Calculated properties

## MgLa2Co2 in Cmmm, +2.4% uniaxial strain along [001], other dimensions held
SevenNet-l3i5 (machine-learned potential) results
energy relative to the unstrained structure: 2.810 meV per atom
stress along the uniaxial loading direction (positive for tension): 1.581 GPa

## tetragonal Ni5GaP in P4/mmm, #123, under biaxial strain of +2% in the (100) plane
PET-OMAD-S (machine-learned potential) results
energy relative to the unstrained structure: 7.102 meV per atom
half-trace of the in-plane stress tensor (compression negative): 4.873 GPa

## tetragonal Ta2Co in I4/mcm, #140, under biaxial strain of +2% in the (110) plane
PBEsol results
energy relative to the unstrained structure: 11.42 meV per atom
half-trace of the in-plane stress tensor (compression negative): 5.750 GPa

## orthorhombic Ga5AlP2As4 in Pmm2, #25, applied [010]–[001] shear of +5.4%
GFN1-xTB (tight binding) results
energy relative to the unstrained structure: 8.146 meV per atom
stress in shear: 2.180 GPa

## GeS2 in I-42d, -1.5% uniaxial strain along [001]
PBEsol results
energy relative to the unstrained structure: 0.239 meV per atom
stress along the uniaxial loading direction (positive for tension): -0.178 GPa

## monoclinic MoWPt4 in C2/m, #12, under biaxial strain of -1.6% in the (100) plane
EAM (force field) results
energy relative to the unstrained structure: 6.865 meV per atom
half-trace of the in-plane stress tensor (compression negative): -4.571 GPa

## tetragonal Sc4Pt3Zn in P4/mmm, #123, under biaxial strain of -1.6% in the (001) plane
r²SCAN results
remark: doubtful
energy relative to the unstrained structure: 6.631 meV per atom

## tetragonal strontium titanate in I4/mcm, #140, under biaxial strain of -3% in the (001) plane, other dimensions fixed
rigid-ion Morse (force field) results
remark: doubtful
energy relative to the unstrained structure: 28.78 meV per atom
half-trace of the in-plane stress tensor (compression negative): -13.86 GPa

## tetragonal GaBN2 in P-4m2, #115, uniaxial strain ε = -1% along [110]
PBEsol results
energy relative to the unstrained structure: 0.848 meV per atom
stress along the uniaxial loading direction (positive for tension): -3.067 GPa

## tetragonal Ru2Al3 in I4/mmm, #139, under biaxial strain of -0.5% in the (001) plane
PET-OMAD-S (machine-learned potential) results
energy relative to the unstrained structure: 0.655 meV per atom
half-trace of the in-plane stress tensor (compression negative): -1.572 GPa

## cubic RhNi7 in Fm-3m, #225, under biaxial strain of -1.6% in the (001) plane
PET-OMat-S (machine-learned potential) results
energy relative to the unstrained structure: 4.955 meV per atom
half-trace of the in-plane stress tensor (compression negative): -4.564 GPa

## YRhH6 in R-3m, -3% uniaxial strain along [0001]
WC results
energy relative to the unstrained structure: 2.814 meV per atom
stress along the uniaxial loading direction (positive for tension): -3.429 GPa

## kesterite CZTSe in I-4, #82, under biaxial strain of +2.25% in the (110) plane
PBEsol results
energy relative to the unstrained structure: 7.735 meV per atom
half-trace of the in-plane stress tensor (compression negative): 2.449 GPa

## tetragonal Pb4CdTe5 in I4/mmm, #139, under biaxial strain of +2% in the (001) plane
GFN1-xTB (tight binding) results
energy relative to the unstrained structure: 17.76 meV per atom
half-trace of the in-plane stress tensor (compression negative): 4.434 GPa

## Nb in Im-3m, -3% uniaxial strain along [001]
GFN1-xTB (tight binding) results
energy relative to the unstrained structure: 4.022 meV per atom
stress along the uniaxial loading direction (positive for tension): -2.526 GPa

## orthorhombic Sr2NiAuAl4 in Amm2, #38, under biaxial strain of -1% in the (001) plane
MACE-MPA-0 (machine-learned potential) results
energy relative to the unstrained structure: 2.181 meV per atom
half-trace of the in-plane stress tensor (compression negative): -1.608 GPa